First-principles data

formula, system, theory, remark, ECoN(Zr), maximum atomic displacement of Zr relative to its ideal position [Å], maximum atomic displacement of O relative to its ideal position [Å], maximum atomic displacement of N relative to its ideal position [Å]
perovskite SrZrO3 with 2 N for O and 1 O vacancy in 8 formula units, "lowest arrangement found, stress-free, space group P1", r²SCAN+rVV10, not checked against measurements, 5.7, 0.16, 0.58, 0.47